## the gas-phase dissociative electron attachment e⁻ + SiMe(OMe) → Si(OMe)⁻ + CH3
PBE0-D3(BJ)//ωB97X-D3(BJ) results
remark: not checked against measurements
thermochemical threshold energy at 0 K: 2.50 eV

## gas-phase dissociative electron attachment e⁻ + HfEt(NMe2) → HfEt⁻ + NMe2
ωB97M-V//ωB97X-D3(BJ) results
remark: not checked against measurements; the spin-orbit correction may lower a closed shell slightly too much
thermochemical threshold energy at 0 K: 3.97 eV

## gas-phase dissociative electron attachment e⁻ + Ge(OH)(acac) → Ge(acac) + OH⁻, acac: acetylacetonato
r2SCAN-D4//ωB97X-D3(BJ) results
remark: not checked against measurements
thermochemical threshold energy at 0 K: 2.69 eV

## gas-phase dissociative electron attachment e⁻ + GeMe3(CH2tBu) → GeMe2(CH2tBu) + CH3⁻
ωB97M-V//ωB97X-D3(BJ) results
remark: not checked against measurements
thermochemical threshold energy at 0 K: 3.34 eV

## gas-phase dissociative electron attachment e⁻ + MoCp2Me2 → MoCp2Me⁻ + CH3
B2GP-PLYP-D3(BJ)//ωB97X-D3(BJ) results
remark: not checked against measurements
thermochemical threshold energy at 0 K: 1.12 eV

## dipolar dissociation (DD) channel e⁻ + SnCl2I → Cl⁻ + [SnClI]⁺ + e⁻ (gas phase)
r2SCAN-D4//ωB97X-D3(BJ) results
remark: not checked against measurements
thermochemical threshold energy at 0 K: 7.71 eV

## the gas-phase dissociative electron attachment e⁻ + MoMeCl2 → MoCl2 + CH3⁻
r2SCAN-D4//ωB97X-D3(BJ) results
remark: not checked against measurements
thermochemical threshold energy at 0 K: 2.51 eV

## the gas-phase dissociative ionization e⁻ + BEt3 → BEt2 + C2H5⁺ + 2 e⁻
PBE0-D3(BJ)//ωB97X-D3(BJ) results
remark: not checked against measurements
thermochemical threshold energy at 0 K: 12.25 eV

## the gas-phase dissociative electron attachment e⁻ + i-C3F7OCH3 → i-C3F7⁻ + OCH3, parent molecule: heptafluoroisopropyl methyl ether
B2GP-PLYP-D3(BJ)//ωB97X-D3(BJ) results
remark: not checked against measurements
thermochemical threshold energy at 0 K: 1.35 eV

## dissociative electron attachment to gas-phase In(OH)3 forming OH⁻ and In(OH)2
CCSD(T)//ωB97X-D3(BJ) results
remark: not checked against measurements
thermochemical threshold energy at 0 K: 1.83 eV

## dissociative attachment of a free electron to SiCl3I (gas phase, products SiCl2I⁻ and Cl)
r2SCAN-D4//ωB97X-D3(BJ) results
remark: not checked against measurements
thermochemical threshold energy at 0 K: 1.55 eV

## gas-phase ion-pair formation e⁻ + HfCpCl2 → HfCl2⁺ + Cp⁻ + e⁻
PBE0-D3(BJ)//ωB97X-D3(BJ) results
remark: not checked against measurements
thermochemical threshold energy at 0 K: 10.36 eV